Simulation summary

Crystal & Case & Theory & Si-O distance at the transition state (a bond that the reaction forms) [Å] & O-H distance at the transition state (a bond that the reaction forms) [Å] & O-H distance at the transition state (a bond that the reaction breaks) [Å] & Si-O distance at the transition state (a bond that the reaction breaks) [Å] & Lower bound on the transition state's imaginary frequency [cm-1] \\
\hline
α-quartz SiO$_2$(10-10) surface with 7.6 vicinal Si-OH groups per nm² & etch step (*O)2Si(OH)2 + H2O(g) → (*O)Si(OH)3 + *OH (H2O breaking the Si-O back bond; once the site has reacted with 1 H2O), 1.31 nm² cell & r2SCAN+rVV10 & 1.70 & 1.60 & 1.01 & 2.33 & 277 \\